| Formula | Space group | Case | Method | Result |
|---|---|---|---|---|
| indium gallium zinc oxide (ZnInGaO4) | R3m | magnesium-on-indium substitution, modeled as ordered, charge state q = +1 | PBEsol | 6th shortest Mg–O interatomic distance 2.18 Å; Mg–O stretching force constant for the 6th nearest O atom 0.4 eV/Å² |
| wurtzite beryllium oxide | P63mc | magnesium-on-beryllium substitution, neutral charge state | HSE06 | distance between Mg and its 3 nearest O neighbours 1.84 Å; Mg–O stretching force constant for the 3 nearest O neighbors 14.0 eV/Å²; 4th shortest Mg–O interatomic distance 1.87 Å; Mg–O stretching force constant for the 4th nearest O atom 11.8 eV/Å² |